crystal  symmetry  case  theory  remark  result
rhombohedral Y2Co3Al  No. 166  -  LDA  -  density of states within about 0.4 eV of the Fermi level 1.137 states/eV per atom
cubic Ni6In2N  No. 225  substitutional Sn impurity at the In site, 1 in 8  HSE06  -  density of states within about 0.4 eV of the Fermi level 0.318 states/eV per atom
triclinic Rh2Cu5  No. 2  substitutional Au impurity at the Cu site (next to 8 Cu and 4 Rh), 1 in 20  r2SCAN  -  density of states within about 0.4 eV of the Fermi level 0.926 states/eV per atom
C54 TiSi2  -  substitutional Pb impurity at the Si site, 1 in 24  r2SCAN  -  density of states within about 0.4 eV of the Fermi level 0.357 states/eV per atom
hexagonal Mn3Ge  -  substitutional Na impurity at the Mn site, 1 in 18  PBEsol  -  density of states within about 0.4 eV of the Fermi level 1.138 states/eV per atom; spin polarisation near the Fermi level 28.27 %; net spin moment of the cell 27.15 μB; largest spin moment on one atom 1.996 μB
trigonal Ge4Si5C3  No. 156  neutral Si vacancy (site 2 of 5), 48-atom cell  r2SCAN+D3(BJ)+SOC  -  density of states within about 0.4 eV of the Fermi level 0.163 states/eV per atom
monoclinic Ga4AlBN4Sb2  No. 8  -  vdW-DF3-opt2  -  density of states within about 0.4 eV of the Fermi level 0.161 states/eV per atom
monoclinic Pd3Ni5Ge4  No. 6  neutral C interstitial, 24-atom cell  PBEsol  -  density of states within about 0.4 eV of the Fermi level 0.479 states/eV per atom
hexagonal Zr5Ga3O  No. 193  substitutional Hf impurity at the Zr site (17-fold site), 1 in 20  HSE06  -  density of states within about 0.4 eV of the Fermi level 0.422 states/eV per atom
hexagonal BaPtZn  No. 194  neutral Ba vacancy, 24-atom cell  r2SCAN+SOC  doubtful  density of states within about 0.4 eV of the Fermi level 0.311 states/eV per atom
orthorhombic ZrInSb2  No. 38  neutral In-on-Zr antisite defect, 24-atom cell  HSE06  -  density of states within about 0.4 eV of the Fermi level 0.365 states/eV per atom
PtAu  P63/mmc  neutral Pt vacancy, 48-atom cell  r2SCAN+SOC  -  density of states within about 0.4 eV of the Fermi level 0.623 states/eV per atom
Sc10Ge4N3  I4/mmm  C substituting for N (site 1 of 2), 1 in 6  optB88-vdW  -  density of states within about 0.4 eV of the Fermi level 0.603 states/eV per atom
BaTeSeS  Pmm2  -  LDA  -  density of states within about 0.4 eV of the Fermi level 0.253 states/eV per atom
MnPtNi2  I-4m2  Zn substituting for Mn, 1 in 8  r2SCAN  -  density of states within about 0.4 eV of the Fermi level 0.884 states/eV per atom; spin polarisation near the Fermi level -53.39 %; largest spin moment on one atom 3.843 μB
PuSi2  P6/mmm  neutral Pu vacancy, 36-atom cell  r2SCAN  not the ground state  density of states within about 0.4 eV of the Fermi level 1.026 states/eV per atom; spin polarisation near the Fermi level 52.80 %; net spin moment of the cell 59.54 μB; largest spin moment on one atom 5.124 μB
Sr2PdNi3As4  P-4m2  -  HISS  -  density of states within about 0.4 eV of the Fermi level 0.412 states/eV per atom
rhombohedral Ca4Zn3Sn  No. 166  substitutional Ga impurity at the Zn site (8-fold site), 1 in 12  BLYP  -  density of states within about 0.4 eV of the Fermi level 0.570 states/eV per atom
hexagonal GdV6Sn6  No. 191  substitutional Bi impurity at the Sn site (6-fold site), 1 in 18  PBEsol  -  density of states within about 0.4 eV of the Fermi level 0.674 states/eV per atom; spin polarisation near the Fermi level -6.42 %; net spin moment of the cell 20.69 μB; largest spin moment on one atom 7.039 μB
LaCu4P3  P4/mmm  neutral P-on-Cu antisite, 32-atom cell  r2SCAN  -  density of states within about 0.4 eV of the Fermi level 0.292 states/eV per atom
tetragonal TiTaNb2Co8  No. 115  substitutional Pb impurity at the Nb site, 1 in 4  MS0  -  density of states within about 0.4 eV of the Fermi level 0.791 states/eV per atom; spin polarisation near the Fermi level 32.06 %; largest spin moment on one atom 1.228 μB
monoclinic Ba2Ir2BGe2  No. 12  neutral Ge-on-B antisite defect, 28-atom cell  r2SCAN  -  density of states within about 0.4 eV of the Fermi level 0.392 states/eV per atom
trigonal Y3AgIn5  No. 157  -  r2SCAN+SOC  -  density of states within about 0.4 eV of the Fermi level 0.422 states/eV per atom
SrAu4Zn6  P-6m2  Cd substituting for Au (9-fold site), 25% Cd  PBEsol  -  density of states within about 0.4 eV of the Fermi level 0.353 states/eV per atom
ScNi4As2  P42/mnm  -  HSE06  -  density of states within about 0.4 eV of the Fermi level 0.486 states/eV per atom
trigonal Ba3Sc2TaO9  No. 164  neutral Sc vacancy, 30-atom cell  PBEsol  -  density of states within about 0.4 eV of the Fermi level 0.880 states/eV per atom
ThSi2-type YSi2  I41/amd  Sb substituting for Si, 1 in 36  optB88-vdW  -  density of states within about 0.4 eV of the Fermi level 0.416 states/eV per atom
rhombohedral AlSnS2  No. 166  neutral S-on-Al antisite defect, 28-atom cell  HSE03  -  density of states within about 0.4 eV of the Fermi level 0.138 states/eV per atom
tetragonal Mg14YSc  No. 123  substitutional In impurity at the Mg site (next to 8 Mg), 3.57% In  r2SCAN+SOC  -  density of states within about 0.4 eV of the Fermi level 0.494 states/eV per atom
rhombohedral Ta8Ge5  No. 166  substitutional Sn impurity at the Ge site (12-fold site), 1 in 10  PBEsol  -  density of states within about 0.4 eV of the Fermi level 0.600 states/eV per atom
rhombohedral NbMoSe4  No. 160  neutral Nb-on-Mo antisite defect, 24-atom cell  rVV10  -  density of states within about 0.4 eV of the Fermi level 0.596 states/eV per atom
Ni9Al2Ga  P4/mmm  -  r2SCAN  -  density of states within about 0.4 eV of the Fermi level 0.638 states/eV per atom; spin polarisation near the Fermi level -50.96 %; largest spin moment on one atom 0.343 μB